Simulation summary

| Compound | Symmetry | Functional | Formation energy [eV/atom] |
|---|---|---|---|
| tetragonal As₄BeMgSi₂ | #82 | PET-OMAD-S (machine-learned potential) | -0.20 |
| Sb3Se2 | I4/mmm | rVV10 | 0.15 |
| tetragonal SiW₂ | #140 | DFT-PBEsol | -0.19 |
| tetragonal As₄BeMgPb₂ | #82 | rSCAN | -0.18 |